DFT results

At the HSE06 level, InTe3 in Cmcm, orthorhombic shows a theoretical band gap Eg of 0.0 eV.
At the HSE06 level, Ba4Nb2O9 in P-62m, hexagonal shows a theoretical band gap Eg of 4.9 eV.
According to HSE06, Cr2SiO4 in Fddd has a theoretical band gap Eg of 3.9 eV.